| crystal | symmetry | case | functional | calculated band-gap energy [eV] | experiment |
|---|---|---|---|---|---|
| BiCdO₂Cl | P2₁/m | - | r²SCAN+D4 | 3.5 | - |
| Pd₃In | P6₃/mmc | - | DFT-r2SCAN | 0.0 | - |
| HgPSe2S | P-1 | - | DFT-HSE06 | 1.8 | - |
| LiCuF₂ | R3̄m | - | DFT-HSE06 | 3.6 | - |
| NaCuH₃ | Pm3̄m | - | DFT-PBEsol | 0.0 | - |
| CuBe₂BS₄ | I4̄2m | - | DFT-HSE06 | 3.4 | - |
| KBaInAs₂ | Ima2 | - | DFT-HSE06 | 1.8 | - |
| KNa2Bi | Fm-3m | - | DFT-HSE06 | 0.5 | - |
| CsBiHgSe₃ | Cmcm | - | DFT-HSE06 | 1.7 | - |
| MoSi₂P₂Te₂ | P6̄m2 | - | DFT-HSE06 | 0.8 | - |
| rock-salt SrO | Fm-3m | start: r²SCAN | GW (G₀W₀@r²SCAN) | 5.6 | band gap = 5.8 eV |
| CaPa2N4 | Cmcm | - | DFT-HSE06 | 1.9 | - |